Calculated properties

When Fe9Sn (P4/mmm, No. 123) is calculated with r2SCAN, the V/N is 12.8 A^3/atom.
We ran r²SCAN+rVV10 on RuTa2O7 (C2/c, No. 15) and found that its V/N is 11.4 A^3/atom.
When VMnC (Pmn21, No. 31) is calculated with r2SCAN, the V/N is 10.7 A^3/atom.
We ran r²SCAN+rVV10 on zincblende gallium bismide and found that its V/N is 31.5 A^3/atom.